* Be in place of Ga or In at the interface of In0.5Ga0.5P on GaAs(001), 1.56×10¹⁴ per cm²: hybrid DFT (HSE06) impurity segregation energy (interface minus bulk GaAs) -0.01 eV, impurity segregation energy (interface minus bulk In0.5Ga0.5P) -0.26 eV, dopant energy in bulk In0.5Ga0.5P relative to bulk GaAs 0.24 eV